Simulation summary

| Formula | Case | Functional | Remark | Mean E_d for any lasting damage, 6 random directions [eV] | Minimum threshold displacement energy E_d,min for any permanent damage, over 12 sampled recoil directions [eV] | Mean threshold displacement energy for a Frenkel pair, not necessarily of the struck atom, over 6 random directions [eV] | Lowest displacement threshold energy (Frenkel pair of any atom, not necessarily the PKA) among 12 directions [eV] |
|---|---|---|---|---|---|---|---|
| AlF3 | recoil event initiated on the fluorine sublattice, α-AlF3 structure, bonded to 2 Al, 176-atom cell at 0 K | r2SCAN molecular dynamics | not checked against measurements | 31.7 | 15.0 | 31.7 | 15.0 |